Calculations on Pb2CdSnS4 in R-3m, #166 (same cell size and shape as Pb2CdSnSe4) with GGA-PBEsol yield an elastic constant C11 of 50.43 GPa, an elastic constant C12 of 43.93 GPa, an elastic constant C13 of 24.64 GPa, an elastic constant C33 of 68.95 GPa and an elastic constant C44 of 3.99 GPa. Calculations on Hf3Sn in P63/mmc, #194 with r²SCAN (remark: doubtful: the cell is unstable against strain in DFT) yield an elastic constant C11 of 105.8 GPa, an elastic constant C12 of 183.0 GPa, an elastic constant C13 of 70.99 GPa, an elastic constant C33 of 218.7 GPa and an elastic constant C44 of 44.73 GPa. With MACE-MPA-0 (machine-learned potential), we obtain for TaMoCo in P3m1, #156 an elastic constant C11 of 203.9 GPa, an elastic constant C12 of 201.9 GPa, an elastic constant C13 of 134.5 GPa, an elastic constant C33 of 271.6 GPa and an elastic constant C44 of -54.43 GPa. With r²SCAN, we obtain for TiNb2Pt4Al in R-3m, #166 (remark: doubtful: the cell is unstable against strain in DFT) an elastic constant C11 of 296.9 GPa, an elastic constant C12 of 230.9 GPa, an elastic constant C13 of 124.0 GPa, an elastic constant C33 of 328.0 GPa and an elastic constant C44 of 26.91 GPa.